Relaxed structures from a DFT study of Ge on In's site at the In core of the Lomer edge dislocation in InP (F-43m)

They can include metastable forms and reference structures, such as a clean host or a free molecule. Learned potentials proposed many of the starting structures, and made any amorphous part.

The defect in the dipole's cell (GeIn279P280, net moment 0.5 μB), relaxed in r2SCAN:
560
Lattice="20.6708 -20.9767 -2.0937 20.6722 20.9767 2.0832 0 0 16.707" pbc="T T T"
In 20.703 -18.76 -0.005
P 22.862 -17.258 -0.007
P 18.734 -17.2 -0.004
In 21.267 -12.772 -0.006
In 25.405 -12.818 -0.014
In 17.208 -12.647 -0.004
In 13.133 -12.454 -0.002
P 27.553 -11.355 -0.009
P 23.356 -11.271 -0.009
P 19.283 -11.202 -0.005
P 11.022 -11.101 0.001
P 15.23 -11.098 -0.001
In 8.941 -6.928 -0.004
In 13.084 -6.906 -0.011
In 17.182 -6.826 -0.008
In 21.202 -6.742 -0.006
In 25.359 -6.735 -0.007
In 29.585 -6.656 -0.007
In 33.798 -6.655 -0.007
P 11.001 -5.527 -0.006
P 6.955 -5.401 -0.026
P 15.1 -5.421 -0.011
P 19.121 -5.227 -0.006
P 23.234 -5.224 -0.007
P 27.415 -5.176 -0.007
P 35.969 -5.176 -0.009
P 31.691 -5.068 -0.008
In 9.669 -1.183 -0.041
In 12.404 -1.212 0.009
In 1.564 -0.764 0.001
In 5.716 -0.845 0.008
In 16.325 -0.842 0
In 20.477 -0.763 -0.004
In 24.686 -0.733 -0.005
In 38.699 -0.732 -0.01
In 28.958 -0.648 -0.007
In 34.428 -0.649 -0.008
P 9.071 -2.558 2.047
P 20.23 -20.204 2.083
In 23.124 -15.784 2.082
In 19.006 -15.737 2.084
P 25.284 -14.32 2.082
P 21.114 -14.245 2.084
P 17.116 -14.078 2.086
In 19.294 -9.752 2.082
In 23.371 -9.768 2.082
In 27.549 -9.803 2.081
In 11.022 -9.691 2.084
In 15.211 -9.686 2.082
P 8.92 -8.323 2.087
P 13.114 -8.309 2.081
P 25.452 -8.258 2.081
P 17.266 -8.247 2.081
P 21.317 -8.225 2.082
P 29.618 -8.214 2.081
In 11.013 -4.118 2.085
In 7.066 -4.006 2.083
In 14.984 -4.01 2.084
In 18.902 -3.765 2.084
In 23.017 -3.738 2.083
In 27.265 -3.661 2.082
In 36.119 -3.661 2.079
In 31.692 -3.513 2.08
P 12.968 -2.576 2.086
P 5.251 -2.28 2.091
P 16.791 -2.277 2.085
P 20.88 -2.218 2.083
P 25.044 -2.205 2.083
P 38.34 -2.205 2.078
P 29.361 -2.112 2.081
P 34.023 -2.113 2.08
In 8.515 2.01 2.091
In 13.54 2.014 2.089
In 4.213 2.184 2.089
In 17.833 2.187 2.085
In 22.011 2.216 2.084
In 26.095 2.254 2.083
In 37.292 2.254 2.079
In 29.916 2.756 2.082
In 33.47 2.754 2.079
P 11.024 3.207 2.087
P 6.467 3.604 2.085
P 15.584 3.613 2.085
P 19.855 3.722 2.085
P 23.981 3.774 2.083
P 27.808 4.071 2.083
P 35.577 4.07 2.079
P 31.694 4.47 2.081
In 8.944 8.009 2.086
In 13.099 8.011 2.086
In 17.316 8.172 2.084
In 21.451 8.208 2.084
In 25.505 8.327 2.083
In 29.584 8.523 2.082
P 11.021 9.602 2.085
P 15.161 9.625 2.085
P 19.365 9.715 2.084
P 23.435 9.778 2.085
P 27.483 9.875 2.084
In 17.354 14.243 2.085
In 21.511 14.235 2.084
In 25.543 14.166 2.07
P 23.591 15.749 2.084
P 19.479 15.753 2.083
In 20.703 -18.76 4.171
P 22.863 -17.259 4.171
P 18.734 -17.202 4.172
In 21.264 -12.77 4.173
In 25.404 -12.818 4.177
In 17.203 -12.641 4.172
In 13.131 -12.448 4.173
P 27.553 -11.355 4.171
P 23.355 -11.27 4.174
P 19.28 -11.198 4.172
P 11.021 -11.092 4.174
P 15.226 -11.088 4.173
In 8.948 -6.916 4.174
In 13.089 -6.907 4.173
In 17.188 -6.829 4.172
In 21.206 -6.744 4.17
In 25.361 -6.736 4.17
In 29.586 -6.656 4.169
In 33.798 -6.655 4.168
P 11.014 -5.525 4.173
P 6.939 -5.422 4.174
P 15.108 -5.428 4.173
P 19.127 -5.229 4.171
P 23.238 -5.226 4.171
P 27.417 -5.176 4.17
P 35.968 -5.176 4.167
P 31.692 -5.068 4.169
In 9.65 -1.225 4.173
In 12.389 -1.22 4.174
In 1.563 -0.763 4.176
In 5.718 -0.842 4.175
In 16.323 -0.842 4.173
In 20.478 -0.764 4.172
In 24.687 -0.734 4.171
In 38.698 -0.733 4.166
In 28.959 -0.649 4.169
In 34.427 -0.65 4.168
P 7.935 0.614 4.174
P 14.107 0.617 4.173
P 3.752 0.74 4.176
P 18.29 0.741 4.172
P 22.483 0.771 4.172
P 26.693 0.835 4.17
P 36.693 0.836 4.167
P 30.576 1.375 4.17
P 32.81 1.373 4.167
In 11.023 4.808 4.174
In 6.659 5.102 4.176
In 15.39 5.108 4.173
In 19.593 5.197 4.174
In 23.708 5.238 4.172
In 27.696 5.504 4.172
In 35.691 5.504 4.168
In 31.694 5.822 4.17
P 8.922 6.44 4.175
P 13.123 6.442 4.174
P 17.435 6.664 4.174
P 21.603 6.735 4.174
P 25.597 6.896 4.172
P 29.589 7.134 4.172
P 33.798 7.134 4.17
In 11.021 11.168 4.174
In 15.165 11.177 4.174
In 19.348 11.218 4.172
In 23.427 11.234 4.168
In 27.495 11.281 4.17
P 17.262 12.721 4.173
P 25.455 12.742 4.161
P 13.094 12.764 4.174
P 21.402 12.757 4.172
In 19.695 17.239 4.172
In 23.81 17.213 4.173
P 21.832 18.759 4.172
P 20.232 -20.204 6.26
In 23.13 -15.786 6.26
In 19.009 -15.738 6.259
P 25.299 -14.335 6.268
P 21.119 -14.247 6.261
P 17.118 -14.079 6.258
In 19.292 -9.751 6.262
In 23.367 -9.761 6.26
In 27.55 -9.8 6.258
In 11.022 -9.691 6.263
In 15.211 -9.686 6.263
P 8.919 -8.323 6.261
P 13.113 -8.309 6.266
P 25.452 -8.256 6.259
P 17.265 -8.246 6.264
P 21.313 -8.221 6.261
P 29.619 -8.212 6.258
In 11.014 -4.119 6.263
In 7.066 -4.007 6.265
In 14.983 -4.01 6.262
In 18.902 -3.765 6.259
In 23.017 -3.739 6.259
In 27.265 -3.661 6.258
In 36.119 -3.661 6.256
In 31.692 -3.513 6.257
P 9.071 -2.56 6.299
P 12.967 -2.576 6.262
P 5.251 -2.28 6.26
P 16.791 -2.277 6.26
P 20.88 -2.219 6.26
P 25.044 -2.206 6.26
P 38.34 -2.205 6.255
P 29.361 -2.112 6.258
P 34.023 -2.113 6.257
In 8.514 2.01 6.258
In 13.54 2.014 6.258
In 4.213 2.184 6.263
In 17.833 2.186 6.26
In 22.011 2.215 6.26
In 26.095 2.253 6.259
In 37.292 2.253 6.255
In 29.916 2.754 6.259
In 33.47 2.753 6.256
P 11.024 3.207 6.262
P 6.467 3.604 6.266
P 15.584 3.612 6.261
P 19.854 3.72 6.261
P 23.98 3.774 6.26
P 27.808 4.07 6.259
P 35.578 4.069 6.255
P 31.694 4.468 6.257
In 8.944 8.009 6.263
In 13.1 8.012 6.262
In 17.318 8.172 6.263
In 21.456 8.214 6.26
In 25.506 8.331 6.26
In 29.585 8.529 6.258
P 11.021 9.602 6.264
P 15.162 9.625 6.263
P 19.367 9.716 6.261
P 23.44 9.788 6.26
P 27.484 9.88 6.258
In 17.352 14.242 6.261
In 21.509 14.237 6.26
In 25.53 14.153 6.258
P 23.588 15.749 6.259
P 19.476 15.753 6.26
In 20.71 -18.76 8.347
P 22.874 -17.263 8.349
P 18.74 -17.202 8.348
In 21.267 -12.771 8.348
In 25.403 -12.81 8.347
In 17.208 -12.647 8.347
In 13.133 -12.454 8.348
P 27.555 -11.352 8.347
P 23.353 -11.266 8.348
P 19.282 -11.201 8.348
P 11.022 -11.101 8.346
P 15.23 -11.098 8.345
In 21.2 -6.74 8.349
In 25.359 -6.734 8.347
In 29.586 -6.655 8.346
In 33.798 -6.654 8.346
P 23.234 -5.224 8.349
P 27.415 -5.175 8.348
P 35.969 -5.175 8.345
P 31.692 -5.067 8.346
In 12.402 -1.212 8.339
In 5.715 -0.846 8.343
In 16.325 -0.842 8.346
In 20.476 -0.764 8.347
In 24.685 -0.734 8.348
In 38.7 -0.733 8.343
In 28.958 -0.649 8.346
In 34.428 -0.65 8.345
P 18.29 0.742 8.349
P 22.481 0.771 8.349
P 26.692 0.835 8.348
P 36.694 0.836 8.344
P 30.576 1.375 8.347
P 32.81 1.373 8.344
In 11.022 4.812 8.343
In 19.591 5.195 8.349
In 23.707 5.237 8.348
In 27.696 5.504 8.346
In 35.692 5.503 8.343
In 31.694 5.821 8.344
P 21.602 6.734 8.347
P 25.597 6.896 8.346
P 29.589 7.133 8.343
P 33.799 7.134 8.342
In 19.349 11.219 8.349
In 27.495 11.281 8.346
P 21.402 12.758 8.348
In 19.695 17.239 8.349
In 23.81 17.213 8.345
P 21.832 18.759 8.347
In 8.94 -6.928 8.352
In 13.084 -6.906 8.357
In 17.18 -6.824 8.353
P 11.001 -5.528 8.354
P 6.954 -5.402 8.374
P 15.098 -5.42 8.358
P 19.12 -5.225 8.351
In 9.667 -1.186 8.387
In 1.564 -0.764 8.351
P 7.928 0.62 8.353
P 14.113 0.625 8.35
P 3.754 0.739 8.352
In 6.675 5.075 8.369
In 15.387 5.103 8.351
P 8.923 6.439 8.354
P 13.123 6.442 8.351
P 17.432 6.662 8.352
In 11.022 11.17 8.35
In 15.165 11.178 8.351
In 23.427 11.234 8.351
P 17.262 12.721 8.35
P 25.455 12.741 8.355
P 13.095 12.765 8.351
P 20.251 -20.207 10.436
In 23.13 -15.785 10.435
In 19.009 -15.738 10.436
P 25.29 -14.323 10.435
P 21.119 -14.247 10.436
P 17.118 -14.08 10.436
In 19.296 -9.754 10.436
In 23.369 -9.761 10.436
In 27.55 -9.799 10.435
In 11.023 -9.705 10.436
In 15.219 -9.699 10.435
P 8.92 -8.339 10.435
P 13.119 -8.33 10.433
P 17.268 -8.252 10.437
P 25.452 -8.256 10.436
P 21.314 -8.221 10.437
P 29.619 -8.211 10.435
In 18.889 -3.761 10.439
In 23.01 -3.736 10.437
In 27.262 -3.659 10.436
In 36.121 -3.66 10.433
In 31.692 -3.512 10.434
P 12.938 -2.582 10.432
P 5.252 -2.28 10.434
P 16.773 -2.269 10.443
P 20.869 -2.216 10.438
P 25.038 -2.205 10.437
P 38.344 -2.204 10.432
P 29.359 -2.112 10.435
P 34.025 -2.112 10.434
In 8.562 1.973 10.445
In 13.525 2.02 10.431
In 4.225 2.179 10.44
In 17.827 2.188 10.435
In 22.008 2.216 10.436
In 26.094 2.254 10.435
In 37.296 2.254 10.432
In 29.916 2.755 10.435
In 33.471 2.753 10.432
P 11.029 3.213 10.437
P 15.576 3.608 10.443
P 19.85 3.72 10.438
P 23.978 3.773 10.436
P 27.808 4.071 10.435
P 35.579 4.069 10.431
P 31.695 4.469 10.433
In 8.947 8.013 10.439
In 13.099 8.013 10.438
In 17.317 8.173 10.438
In 21.45 8.208 10.435
In 25.505 8.327 10.435
In 29.584 8.523 10.432
P 11.023 9.606 10.439
P 15.161 9.626 10.439
P 19.365 9.716 10.437
P 23.434 9.778 10.434
P 27.483 9.874 10.431
In 17.354 14.243 10.438
In 21.511 14.235 10.436
In 25.542 14.165 10.446
P 23.59 15.748 10.433
P 19.479 15.753 10.438
In 11.011 -4.153 10.452
In 7.061 -4.001 10.478
In 14.976 -4.01 10.452
P 6.5 3.564 10.469
P 9.093 -2.526 10.564
In 20.71 -18.761 12.525
P 22.874 -17.263 12.522
P 18.739 -17.202 12.525
In 21.267 -12.771 12.525
In 25.403 -12.81 12.523
In 17.208 -12.648 12.525
In 13.133 -12.455 12.526
P 27.555 -11.352 12.523
P 23.353 -11.266 12.524
P 19.283 -11.202 12.525
P 11.022 -11.102 12.527
P 15.23 -11.098 12.526
In 8.946 -6.95 12.528
In 13.1 -6.94 12.527
In 17.191 -6.834 12.526
In 21.202 -6.741 12.525
In 25.359 -6.734 12.524
In 29.585 -6.654 12.523
In 33.798 -6.654 12.523
P 11.018 -5.566 12.527
P 6.935 -5.457 12.527
P 15.103 -5.439 12.527
P 19.122 -5.226 12.526
P 23.234 -5.223 12.525
P 27.415 -5.175 12.524
P 35.968 -5.175 12.521
P 31.691 -5.067 12.523
Ge 9.633 -1.34 12.529
In 12.344 -1.294 12.528
In 5.744 -0.874 12.528
In 1.586 -0.767 12.53
In 16.274 -0.835 12.527
In 20.454 -0.762 12.525
In 24.677 -0.733 12.525
In 38.709 -0.732 12.52
In 28.956 -0.648 12.523
In 34.431 -0.649 12.522
P 8.1 0.443 12.527
P 14.002 0.601 12.527
P 3.796 0.731 12.53
P 18.252 0.738 12.526
P 22.466 0.769 12.525
P 26.686 0.835 12.524
P 36.702 0.836 12.521
P 30.576 1.375 12.523
P 32.811 1.374 12.521
In 11.024 4.814 12.528
In 6.668 5.102 12.528
In 15.387 5.108 12.527
In 19.59 5.196 12.526
In 23.706 5.237 12.524
In 27.695 5.503 12.523
In 35.693 5.503 12.52
In 31.695 5.821 12.521
P 8.926 6.444 12.528
P 13.123 6.444 12.527
P 17.433 6.664 12.527
P 21.601 6.733 12.524
P 25.596 6.895 12.523
P 29.589 7.133 12.521
P 33.8 7.133 12.52
In 11.022 11.171 12.528
In 15.164 11.178 12.528
In 19.346 11.218 12.526
In 23.417 11.222 12.522
In 27.492 11.271 12.522
P 17.261 12.721 12.527
P 25.446 12.723 12.519
P 13.095 12.766 12.528
P 21.4 12.757 12.525
In 19.698 17.239 12.526
In 23.809 17.205 12.522
P 21.839 18.76 12.525
P 9.094 -2.528 14.492
P 20.232 -20.204 14.613
In 23.13 -15.787 14.61
In 19.009 -15.738 14.613
P 25.298 -14.335 14.602
P 21.119 -14.248 14.612
P 17.118 -14.08 14.614
In 19.296 -9.755 14.614
In 23.368 -9.762 14.613
In 27.55 -9.8 14.611
In 11.023 -9.705 14.618
In 15.22 -9.699 14.617
P 8.92 -8.339 14.621
P 13.119 -8.329 14.621
P 17.268 -8.253 14.615
P 25.452 -8.256 14.612
P 21.314 -8.222 14.613
P 29.619 -8.212 14.611
In 11.015 -4.153 14.602
In 7.06 -4.001 14.576
In 14.978 -4.011 14.602
In 18.89 -3.762 14.613
In 23.01 -3.737 14.613
In 27.262 -3.66 14.612
In 36.121 -3.66 14.61
In 31.692 -3.512 14.611
P 12.941 -2.581 14.624
P 5.252 -2.279 14.623
P 16.773 -2.27 14.61
P 20.869 -2.216 14.613
P 25.038 -2.205 14.613
P 38.344 -2.203 14.608
P 29.359 -2.112 14.611
P 34.024 -2.112 14.61
In 8.558 1.973 14.609
In 13.524 2.02 14.623
In 4.224 2.178 14.619
In 17.827 2.187 14.616
In 22.008 2.216 14.614
In 26.094 2.254 14.613
In 37.295 2.254 14.609
In 29.916 2.756 14.612
In 33.471 2.754 14.609
P 11.028 3.212 14.618
P 6.499 3.566 14.589
P 15.575 3.607 14.611
P 19.85 3.719 14.614
P 23.978 3.774 14.613
P 27.808 4.07 14.612
P 35.579 4.069 14.609
P 31.694 4.469 14.61
In 8.947 8.013 14.617
In 13.099 8.013 14.617
In 17.316 8.173 14.615
In 21.45 8.208 14.613
In 25.503 8.326 14.613
In 29.584 8.521 14.611
P 11.023 9.606 14.617
P 15.161 9.626 14.616
P 19.365 9.716 14.614
P 23.434 9.779 14.613
P 27.483 9.872 14.611
In 25.513 14.133 14.612
In 17.352 14.242 14.615
In 21.507 14.234 14.614
P 23.588 15.747 14.613
P 19.477 15.753 14.614
P 7.928 0.621 16.702
P 14.113 0.625 16.704
P 3.754 0.739 16.707
P 18.29 0.743 16.703
P 22.482 0.772 16.702
P 26.692 0.836 16.701
P 36.694 0.837 16.697
P 30.576 1.376 16.7
P 32.81 1.374 16.698
In 11.022 4.811 16.712
In 6.674 5.076 16.689
In 15.386 5.103 16.703
In 19.59 5.195 16.703
In 23.706 5.237 16.702
In 27.695 5.503 16.701
In 35.693 5.502 16.697
In 31.695 5.821 16.699
P 8.923 6.439 16.702
P 13.123 6.442 16.704
P 17.431 6.661 16.702
P 21.601 6.733 16.702
P 25.597 6.895 16.702
P 29.589 7.133 16.7
P 33.8 7.133 16.699
In 11.021 11.17 16.706
In 15.164 11.178 16.705
In 19.346 11.218 16.703
In 23.417 11.222 16.704
In 27.492 11.271 16.7
P 17.261 12.721 16.703
P 25.447 12.723 16.704
P 13.094 12.765 16.705
P 21.4 12.757 16.702
In 19.698 17.239 16.702
In 23.809 17.206 16.703
P 21.839 18.76 16.701
